With Boltzmann equation in r2SCAN, we obtain for the zinc antimonide Zn$_{13}$Sb$_{10}$ (C2) (temperature: 300) a mean width of the phonons, as a share of their frequency, at 300 K by the Boltzmann equation in r2SCAN of 8.65 %.
Calculations on Na3HTe (P63/mmc) with AMSET without the carriers' screening of phonons (r2SCAN's bands fitted to HSE06's, with spin-orbit coupling) yield a share of polar phonons in the pure crystal's scattering of holes at 900 K of 95 %, a ratio of the best axis's peak power factor with holes at 900 K by AMSET to the worst axis's at that doping of 1.0, a peak power factor with holes at 900 K by AMSET along the best axis of 4.2 μW/(cm K²), a conductivity with 10¹⁹ holes per cm³ at 900 K by AMSET of 1 S/cm and a mobility with 10¹⁹ holes per cm³ at 900 K by AMSET of 0.0 cm²/(V s).
Calculations on the Re-Ir-Al compound Re$_2$IrAl$_2$ (I4/mmm) with DFT-r2SCAN yield a bulk modulus of 269 GPa.
Calculations on the cesium manganese hydride CsMnH$_3$ (P6$_3$/mmc) with DFT-r2SCAN yield a density of 3.49 g/cm³, an energy above competing phases of 11 meV/atom and a cohesive energy of 2.37 eV/atom.
With r2SCANh, we obtain for Li5Sc4NbRh4CdSn5 (I-4) a net magnetic moment of 0.00 μB/atom.
With r2SCANh, of the electrons alone, at long wavelengths, we obtain for the actinium gallium oxide AcGaO$_3$ (R$\bar{3}$c) a birefringence of 0.011 and a refractive index of 2.076.
With DFT-r2SCAN, we obtain for the tantalum tungsten antimonide Ta$_2$W$_3$Sb$_2$ (I4/mmm) a net magnetic moment of 0.00 μB/atom.
With Boltzmann equation in the hybrid HSE06, we obtain for HfZrTa2O9 (Pm) a share of the lattice thermal conductivity that is tunnelling between modes at 300 K by the Boltzmann equation in HSE06 of 4.58 %, a ratio of the lattice thermal conductivity in HSE06 at 300 K in the best direction to that in the worst of 3.5, a lattice thermal conductivity in HSE06 at 300 K in the worst direction of 4.13 W/(m K), a mean width of the phonons, as a share of their frequency, in HSE06 at 300 K of 1.9 % and a mean lattice thermal conductivity at 300 K by the Boltzmann equation in HSE06 of 10.03 W/(m K).
With DFT-r2SCAN, we obtain for the manganese tin sulfide Mn$_3$Sn$_2$S$_2$ (R$\bar{3}$m) a formation energy of -0.42 eV/atom.
With DFT-r2SCAN, we obtain for Sc$_3$As$_2$Se (Immm) a bulk modulus of 90 GPa.
With r2SCANh, we obtain for SrMg2Ga2N4 (P4/m) a volume of 12.7 Å³/atom.
Calculations on CdGa$_2$SiN$_4$ (Pmn2$_1$) with DFT-HSE06 yield a computed least direct gap of 3.56 eV and a computed band gap with spin-orbit coupling of 3.25 eV.